Computed values

[optB88-vdW//rev-vdW-DF2] the reaction N2H4* → 2 NH2* on Rh(111) precovered with 9.9 CO per nm², 1.01 nm² cell (remark: not checked against measurements): reaction energy E_rxn, non-interacting separate adsorbates = -0.31 eV